Task: estimate the GGA-PBEsol result for O diffusion along the Σ3 (111)[1-10] symmetric tilt grain boundary in bcc Mo (remark: the same calculation in r2SCAN missed its lab check; the path in the bulk is nearly flat, and its top is unsure).
Answer: activation energy in the easiest direction minus the bulk value 1.57 eV and segregation-corrected activation energy difference, Qgb + E_seg − Q_bulk (easiest direction) -1.00 eV

Q: What does r2SCAN meta-GGA give for Ru interfacial diffusion along the coincidence boundary between Rh(111) and 3C-SiC(111) terminated by Si (coincidence-site match of 4:3 surface cells, θ = 30°, SiC strain 0.7%, 0.7%) (remark: this method missed its lab check; an idealized interface; not relaxed in its magnetic state)?
A: The activation energy in the easiest direction minus the bulk value is -0.43 eV and the segregation-corrected activation energy difference, Qgb + E_seg − Q_bulk (easiest direction) is -0.43 eV.

Q: What does r2SCAN meta-GGA give for Si self-diffusion along the Σ7 (321)[-111] symmetric tilt grain boundary in diamond-cubic Si (q = 0) (remark: not checked against measurements; not relaxed in its magnetic state)?
A: The activation energy in the easiest direction minus the bulk value is -1.15 eV.

Q: What does r2SCAN meta-GGA give for Zn diffusion along the Σ13 (320)[001] symmetric tilt grain boundary in fcc Cu (remark: this method missed its lab check; may depend on the cell's width)?
A: The activation energy in the easiest direction minus the bulk value is -1.07 eV and the segregation-corrected activation energy difference, Qgb + E_seg − Q_bulk (easiest direction) is -1.25 eV.